{"compound": "gallium nitride", "system": "complex of substitutional arsenic on the nitrogen site and substitutional boron on the gallium site, charge +2", "method": "r²SCAN", "remark": "such values missed their lab check", "initial-state N 1s binding-energy shift from the perfect crystal (one atom 1.5 Å from the defect's centre) [eV]": 2.15, "initial-state N 1s binding-energy shift from the perfect crystal (mean over 2 atoms 2.1 Å from the defect's centre) [eV]": 1.15, "initial-state N 1s binding-energy shift from the perfect crystal (one atom 3.2 Å from the defect's centre) [eV]": 0.47, "initial-state N 1s binding-energy shift from the perfect crystal (one atom 3.6 Å from the defect's centre) [eV]": 0.52}
{"compound": "C_O-F complex near the a-SiO₂/a-InGaZnO₄ interface", "system": "5.4 Å into the amorphous InGaZnO4 from interface 1", "method": "r²SCAN", "remark": "one site in one model; includes a wider rearrangement of the stack; an unsure charge correction; not checked against measurements", "binding energy (positive if bound) relative to a free F atom (charge +3 before and after) [eV]": 5.87}
{"compound": "amorphous indium gallium zinc oxide with an atomic ratio of In:Ga:Zn = 1:1:2", "system": "Ga atom (bonded to 4 O; 2.33 Å from the defect) at interstitial H (charge -1; as a hydroxyl; nearest metals Ga at 2.3 Å, Ga at 2.4 Å, In at 2.8 Å, In at 2.8 Å and Zn at 2.9 Å)", "method": "r²SCAN", "remark": "not checked against measurements; a learned potential made the glass; it may ionize in a larger cell; metals trap two of the electrons, and in HSE06 such forms are almost never as stable as charge +1; includes a lasting rearrangement of the glass; without the cell's charged background, about 0.2 eV higher per unit of positive charge; with the core hole its sign may differ", "initial-state Ga 1s binding-energy shift (relative to its element's mean in the defect-free film) [eV]": 0.03, "initial-state Ga 1s binding-energy shift (relative to the same atom without the defect) [eV]": 0.10}
{"compound": "amorphous In-Zn-O with In:Zn = 2:1", "system": "In atom (bonded to 5 O; 2.97 Å from the defect) at an O vacancy holding one H (charge -1; as H on metal; the missing O was bonded to 3 In; nearest metals In at 1.7 Å, In at 2.3 Å, In at 2.5 Å, In at 3.0 Å and In at 3.0 Å)", "method": "LAK on r²SCAN geometries", "remark": "such values missed their lab check, which had only other elements; a learned potential made the glass; the structure isn't a minimum in HSE06; it may ionize in a larger cell; metals trap two of the electrons, and in HSE06 such forms are almost never as stable as charge +1", "quadrupole coupling C_Q of ¹¹⁵In [MHz]": 126}